Calculations on AlTcV [P-3m1] with DFT-r2SCAN yield a calculated band-gap energy of 0.0 eV.
With Boltzmann equation in r2SCAN, we obtain for Ca2Fe2N3 [C2/m] (remark: without scattering by spins) a directionally averaged lattice thermal conductivity κL at 300 K from the r2SCAN phonon BTE of 7.83 W/m-K and a mean phonon thermal conductivity κph at 300 K and 50 nm grain size calculated with the r2SCAN functional of 4.7 W/m-K.
Calculations on GaZn2AgS4 [I-42m] with DFT-HSE06 (remark: with a line 91% as strong at 271 cm⁻¹) yield a wavenumber of the most intense Raman band in the 150–450 cm⁻¹ region at the HSE06 level of 348 cm^-1.
With DFT-r2SCAN, we obtain for AlIr4Ta3 [P4/mmm] a principal plasma energy ratio ħω_p,mid/ħω_p,max of 1, a flat-surface solar absorptance of 42 %, a daylight transmittance at a film thickness of 200 nm of 0.00 %, a plasmonic FOM (−Re ε/Im ε) at 555 nm of 0.00, a reflectance at 555 nm of 50 % and a difference in %R between polarizations (λ = 555 nm) of 5 points.
With AMSET without the carriers' screening of phonons (r2SCAN's bands fitted to HSE06's, with spin-orbit coupling), we obtain for SnZrTe4 [Cmc2_1] a fraction of hole scattering due to polar phonons in the pure crystal at 900 K of 95 %, a ratio of the maximum p-type power factor along the best axis to the worst-axis power factor at the same carrier concentration (AMSET, 900 K) of 1000, a p-type PF_max (AMSET, best axis, 900 K) of 39.5 μW/(cm K²), a hole conductivity σp from AMSET (10¹⁹ holes/cm³, 900 K) of 58 S/cm and an AMSET carrier mobility at a p-type doping level of 10¹⁹ cm⁻³ and T = 900 K of 32 cm²/(V s).
With DFT-r2SCAN, we obtain for CoFe7 [Im-3m] a density of 8.08 g cm⁻³, an energy relative to competing phases of 7 meV atom⁻¹, an E_coh per atom of 4.73 eV per atom and a total density of states (TDOS) at EF of 0.75 per eV per atom.
Calculations on MgZrF6 [Fm-3m] with DFT-HSE06 yield an ω_max(Γ) in HSE06 without LO-TO splitting of 656 cm^-1, a HSE06 differential Raman cross section per unit volume of the most intense peak above 50 cm⁻¹ of 17.0 10⁻⁹ per cm and steradian, a HSE06-calculated total Raman efficiency S_tot for shifts above 50 cm⁻¹ without LO lines of 26.7 10⁻⁹ per cm and steradian, a fraction of the total integrated Raman intensity in the strongest peak (HSE06) of 64 % and a position of the strongest Raman peak (HSE06) of 259 cm^-1.
With DFT-r2SCAN, we obtain for AuAgK2 [Cmcm] a magnetic moment per atom of 0.0 μ_B/atom.
Calculations on Cr4Mn3CeO12 [Im-3] with r2SCAN+U yield a modulus of rigidity (G) of 115 GPa and an E-modulus of 293 GPa.
Calculations on Rb2LiScCl6 [Fm-3m] with the Bethe-Salpeter equation (on r2SCAN's bands, from G0W0's gap) yield a calculated energy of the lowest optically active exciton (with Eg from G0W0) of 5.91 eV.
With HSEsol, we obtain for BeHgS2 [I-42d] (remark: without LO-TO splitting) a maximum zone-center phonon frequency (no LO-TO splitting) of 548 cm^-1.
With r2SCAN+rVV10, we obtain for NbBi3O7 [P-1] a maximum acousto-optic figure of merit M2 for longitudinal waves of 32.30 10⁻¹⁵ s³/kg, a maximum n⁷p²/(ρv) for Brillouin scattering of 639.5 10⁻⁹ m² s/kg, a pressure coefficient of the mean refractive index of 17.40 10⁻³ per GPa and a highest photoelastic stress coefficient of 12.12 per TPa.
Calculations on TlBa2 [I4/mmm] with vdW-DF3-opt2 yield an enthalpy of formation of -0.3 eV per atom.
With DFT-r2SCAN, we obtain for ZrPb2S4 [Pbam] a density of 5.90 g cm⁻³, an energy relative to competing phases of 22 meV atom⁻¹ and an E_coh per atom of 4.45 eV per atom.
Calculations on CdAg2SiTe4 [I-4] (temperature: 600, bands: hse06, carriers: electrons, doping: 19) with AMSET without the carriers' screening of phonons (r2SCAN's bands fitted to HSE06's, with spin-orbit coupling) yield a Fröhlich scattering fraction for electrons in the impurity-free crystal at 600 K of 90 %, a Fröhlich scattering rate for electrons in the pristine material at 600 K of 37.8 per ps and a S (AMSET, ne = 10¹⁹ cm⁻³, T = 600 K) of -166 uV/K.
Calculations on BaLa3Te4 [Cmmm] with Meep, on r2SCAN+rVV10 yield a wire-grid PER at 365 nm of 8.8 dB and a 365 nm transmittance as a wire-grid polarizer of 81 %.
Experimentally, Mo3Ag2Te3O16 (C2) has a band gap of 2.85 eV. With DFT-HSE06, we obtain for Mo3Ag2Te3O16 [C2] a calculated minimum direct band gap of 3.40 eV.
Calculations on Nb3NaO8 [P2_1/c] with r2SCAN, quasi-harmonic to first order yield a direction-averaged linear expansion coefficient αL(300 K) computed with the r2SCAN functional of 7.7 ×10⁻⁶ K⁻¹, a mean αL (r²SCAN, 300–1000 K) of 8.8 ×10⁻⁶ K⁻¹, a Grüneisen γ (300 K, r²SCAN) of 0.91 and a thermal pressure coefficient αK_T at 300 K calculated with r²SCAN of 2.33 MPa/K.
Calculations on BaZnCO3F2 [P6_3/m] with strained cells' levels (r2SCAN, without spin-orbit coupling) yield a conduction-band deformation potential of 4.2 eV.
With strained cells' stresses (r2SCAN), we obtain for Zn2PBr [I-42d] a longitudinal elastic constant cl (input to AMSET) of 72 GPa.
Calculations on MgNaPS4 [I-4] with HSEsol yield a calculated band-gap energy of 4.1 eV.
With r2SCANh, we obtain for SnMgAsP [I2_12_12_1] a total (electronic + ionic) dielectric constant of 11.
With r2SCANh, we obtain for CuInSeS [I212121] an enthalpy of formation of -0.6 eV per atom.
Measurements on FeBO3 (R-3c) find a bulk modulus of 223.5 GPa (trigonal, 298 K, adiabatic, Hill average of single-crystal stiffnesses, Brillouin scattering). Calculations on calcite-type FeBO3 with r2SCAN+U, Reuss's bound at 300 K yield a Reuss bound on the bulk modulus at T = 300 K calculated with r²SCAN+U of 181.5 GPa.
Calculations on Ag2ZnGeTe4 [I-4] with r2SCAN+rVV10 yield a lattice contribution to the thermal conductivity along a at 300 K (Boltzmann transport, r2SCAN functional) of 1.28 W/m-K, a r2SCAN lattice thermal conductivity κL in the b direction at 300 K from the phonon Boltzmann equation of 1.28 W/m-K, a r2SCAN BTE lattice thermal conductivity along c at 300 K of 1.21 W/m-K, a Λ at κ_cum/κL = 0.5 (r2SCAN phonon BTE, 300 K) of 45.4 nm, a Tr(κL)/3 of the isotopically pure material at 300 K (BTE, r2SCAN functional) of 1.27 W/m-K and a proportion of heat-carrying phonon scattering due to four-phonon interactions in an r2SCAN BTE calculation at 300 K of 26.6 %.
Calculations on MoYN3 [C2/c] with DFT-HSE06 yield a calculated minimum direct band gap of 3.20 eV, a calculated band-gap energy (incl. SOC) of 3.01 eV, a density of 5.02 g cm⁻³ and an energy relative to competing phases of 1 meV atom⁻¹.
With DFT-r2SCAN, we obtain for the ZnCdMg2Se4 (102) surface [I-42m] an E_vac − E_VBM of 6.2 eV.
Calculations on Nb3Te4Se2 [C2/m] with r2SCAN+rVV10 yield a calculated band-gap energy of 0.0 eV.
With DFT-HSE06, we obtain for Hg4CdAs2I4 [P21] a calculated band-gap energy of 1.6 eV.
With r2SCANh, we obtain for CuLuTe2 [P3m1] an average volume per atom of 27 Å³ per atom.
Experiment gives WSrO4 (I41/a) a thermal conductivity of 3 W/(m K) (single crystal, 298 K). With Boltzmann equation in r2SCAN, we obtain for scheelite WSrO4 [I4_1/a] a wave-like tunneling fraction of the lattice thermal conductivity at 300 K from the Boltzmann transport equation with r2SCAN of 8.04 %, a ratio of maximum to minimum directional lattice thermal conductivity at 300 K from the Boltzmann transport equation with the r2SCAN functional of 1.05, a minimum over directions of the r2SCAN lattice thermal conductivity (LTC) at 300 K of 3.02 W/m-K, an average phonon linewidth-to-frequency ratio at 300 K from the Boltzmann transport equation with r2SCAN of 2.24 % and a directionally averaged lattice thermal conductivity κL at 300 K from the r2SCAN phonon BTE of 3.12 W/m-K.
With r2SCAN+rVV10, we obtain for Si2Te [Cmcm] (remark: without scattering by electrons) a lattice contribution to the thermal conductivity along a at 300 K (Boltzmann transport, r2SCAN functional) of 25.43 W/m-K, a r2SCAN lattice thermal conductivity κL in the b direction at 300 K from the phonon Boltzmann equation of 1.29 W/m-K, a r2SCAN BTE lattice thermal conductivity along c at 300 K of 17.40 W/m-K, a Tr(κL)/3 of the isotopically pure material at 300 K (BTE, r2SCAN functional) of 15.96 W/m-K and a largest eigenvalue of κ_lat (r2SCAN, phonon BTE, T = 300 K) of 25.43 W/m-K.